Calculated properties

DFT (PBEsol) gives Cd4ZnHgS6 in P1 a volume of 23.9 Å³/atom. DFT (PBEsol) predicts that Pu in P2₁/m (remark: doubtful) has a lattice constant a of 5.852 Å, a lattice constant b of 4.429 Å, a lattice constant c of 10.70 Å, a density of 23.93 g/cm³, a mean distance to the nearest neighbour of 2.413 Å and a β of the conventional cell of 102.2 °. When Pu (α-Pu, P21/m) is measured, the density is 19.8 g/cm³. vdW-DF-C09 predicts that CaIr₂In₂ in I4/mmm has a density of states within about 0.2 eV of the Fermi level of 0.453 states/eV per atom. r2SCAN meta-GGA gives chi-WCo₃ (alternating spin-up and spin-down (0001) planes) (remark: doubtful: it includes the strain energy of another functional's geometry) an energy relative to the ferromagnetic start of 29.86 meV per Co atom. r2SCAN meta-GGA gives Pt₂Cu₇ in Immm a lowest optical phonon at the zone centre (negative if imaginary) of 43.29 cm⁻¹. DFT (PBEsol) gives PbZrO₃ in Amm2 a computed smallest direct gap of 2.834 eV. HSE06+D3 gives C₁₀H₁₄O₄Pt in P1̄ a longest distance from Pt to its first shell of neighbours of 1.985 Å. PET-MAD-S 1.6 (machine-learned potential) gives HfWZr2C4 in R-3m a volume of 12.1 Å³/atom. PET-OMat-S (machine-learned potential) gives TaAu₂ in Immm a lowest optical phonon at the zone centre (negative if imaginary) of 82.93 cm⁻¹. r2SCAN meta-GGA gives SrGa₂As₂ in P6₃/mmc (using the SrGa₂P₂ cell parameters) a shear modulus (Hill average) of 50.54 GPa, a Young's modulus (Hill average) of 126.8 GPa, an elastic constant C11 of 155.8 GPa, an elastic constant C12 of 55.92 GPa and an elastic constant C13 of 51.61 GPa. TPSS predicts that TaFe4Hg in F-43m (on the lattice of TaFe4Zn) has a net moment of 1.04 μB/atom. DFT (PBEsol) predicts that CaLa₂SiO₆ in R3̄ has a hole mass (harmonic mean over directions) of 1.439 m_e, a shear modulus (Hill average) of 55.98 GPa, a Young's modulus (Hill average) of 149.8 GPa, an elastic constant C11 of 251.9 GPa and an elastic constant C12 of 106.5 GPa. MS0 predicts that In₂Al₃N₃P₂ in R3m (using the Ga₂Al₃N₃P₂ cell parameters) has a computed band gap of 0.00 eV. vdW-DF-C09 predicts that V₂IrNi₂Si₄ in P3m1 (+1% [0001] uniaxial strain) has a density of states within about 0.2 eV of the Fermi level of 0.546 states/eV per atom, a spin polarisation near the Fermi level of 40.10 % and a largest spin moment on one atom of 0.655 μB. HSE06 hybrid DFT predicts that Au₂Ag₆As in Immm has a computed band gap of 0.00 eV. HSE06+D3 predicts that C₅H₅FBrN in P2₁/m (under 3 GPa pressure) has a volume of 10.4 Å³/atom.